DFT results

Task: estimate the DFT (PBEsol) result for SnGe2N4 in P21/m.
Answer: lattice parameter along the a axis 8.268 Å, b 3.190 Å and c lattice constant 8.338 Å

Q: What does DFT (PBEsol) give for PbCdTe2 in R-3m?
A: The lattice parameter along the a axis is 4.410 Å and the c lattice constant is 21.45 Å.

Q: What does rVV10 give for a Cl-on-S substitution (next to 3 Mo) in Mo1 S2 Se2 Ti1 in P3m1 (site fraction 1/8)?
A: The lattice parameter along the a axis is 3.368 Å, the c lattice constant is 12.49 Å, the average bond length at the dopant site (3 nearest neighbors) is 2.542 Å and the ΔV/V (per-atom volumes) is -0.355 %.

Q: What does DFT (PBEsol) give for an O-on-N substitution in ordered Sc$_{0.5}$Ga$_{0.5}$N in P$\bar{4}$m2 (6.25% O-doped)?
A: The lattice parameter along the a axis is 3.323 Å, the c lattice constant is 4.674 Å, the average bond length at the dopant site (4 nearest neighbors) is 2.092 Å and the ΔV/V (per-atom volumes) is 0.774 %.

Task: estimate the DFT (PBEsol) result for a Sn-on-In substitution (site 4 of 4) in ordered InSb$_{0.75}$As$_{0.25}$ in P3m1 (site fraction 1/16).
Answer: lattice parameter along the a axis 4.556 Å, c lattice constant 14.79 Å, average bond length at the dopant site (4 nearest neighbors) 2.802 Å and ΔV/V (per-atom volumes) 0.690 %

Task: estimate the DFT (PBEsol) result for S8 Sn3 Zr1 in R$\bar{3}$m.
Answer: lattice parameter along the a axis 7.327 Å and c lattice constant 17.90 Å

Q: What does DFT (PBE) give for Ca1 Pt6 Zr1 in P4/mmm?
A: The lattice parameter along the a axis is 4.073 Å and the c lattice constant is 8.135 Å.

Q: What does DFT (PBEsol) give for a sheet of NbSSe?
A: The lattice parameter along the a axis is 3.358 Å, the b is 5.835 Å, the avg. NN distance r$_{NN}$ is 2.495 Å, the distance between the outermost atomic planes is 3.329 Å and the average bond length from Se to its 3 closest atoms is 2.595 Å.